First-principles data

When the neutral point defect Va_Pt (site 3 of 4) in Pt₉Sn₂Zn [P4/mmm, #123] (24-atom cell, from the pure elements) is calculated with HSE06 (remark: doubtful: it includes the strain energy of another functional's geometry), the ΔEf is 1.33 eV.
We ran rVV10 on a neutral Bi vacancy (site 2 of 3) in Bi3SbSTe5 [Cm] (30-atom cell, from the pure elements) and found that its ΔEf is 2.49 eV.
When the neutral point defect Va_Si (site 4 of 6) in Ge₇Si₆Sn [Cm, #8] (42-atom cell, from the pure elements) is calculated with r²SCAN (remark: doubtful), the ΔEf is 2.80 eV.
We ran vdW-DF3-opt1 on a neutral Si vacancy (site 2 of 3) in Ta4MoSi3C8 [P3m1] (48-atom cell, from the pure elements) (remark: doubtful: it includes the strain energy of another functional's geometry) and found that its ΔEf is 3.48 eV.
We ran r2SCAN+D3(BJ)+SOC on the neutral point defect Va_Au (4-fold site) in Au₃Ba₂GeSn₄ [P4̄m2, #115] (30-atom cell, from the pure elements) (remark: doubtful: it includes the strain energy of another functional's geometry) and found that its ΔEf is 1.09 eV.
We ran LDA on the neutral point defect Va_Zn in AuY₃Zn₂ [P4/mmm, #123] (24-atom cell, from the pure elements) (remark: doubtful: it includes the strain energy of another functional's geometry) and found that its ΔEf is 1.36 eV.
When a neutral Al vacancy in ScInAl [P-6m2] (36-atom cell, from the pure elements) is calculated with HSE06 (remark: doubtful: it includes the strain energy of another functional's geometry), the ΔEf is 0.38 eV.
We ran PBEsol on a neutral Pt-on-Ni antisite (site 1 of 2) in FePtPdNi [Amm2] (32-atom cell, from the pure elements) and found that its ΔEf is -0.07 eV.
We ran r2SCAN+D4 on the neutral point defect Sr_Ba in Au₆Ba₂Sr [P3̄1m, #162] (27-atom cell, from the pure elements) and found that its ΔEf is 0.09 eV.
When the neutral point defect Va_Sn in ordered Sn₀.₂₅Si₀.₂₅Ge₀.₅ [P4̄m2, #115] (32-atom cell, from the pure elements) is calculated with HSE06 (remark: doubtful: it includes the strain energy of another functional's geometry), the ΔEf is 2.83 eV.
We ran PBEsol on the neutral point defect Va_Sb (site 1 of 3) in CaPd₃Sb₄Sr₂ [P4̄m2, #115] (30-atom cell, from the pure elements) and found that its ΔEf is 1.31 eV.
We ran rMS-RPBEl on the neutral point defect Au_Zn in AgAu₂Mg₂Sc₂Zn [P4̄m2, #115] (32-atom cell, from the pure elements) (remark: doubtful: it includes the strain energy of another functional's geometry) and found that its ΔEf is -0.92 eV.